PBE gives AlBN2 [R3m] (+2% biaxial strain in the (0001) plane) (remark: doubtful) a hole mass (harmonic mean over directions) of 0.658 m_e.

In experiments on unstrained TiO2 (anatase, I41/amd), the hole mass is 0.8 m_e (298 K). PBEsol gives titanium dioxide-B (+2.4% equibiaxial strain in (001), other strain components zero) (remark: doubtful) a hole mass (harmonic mean over directions) of 3.900 m_e.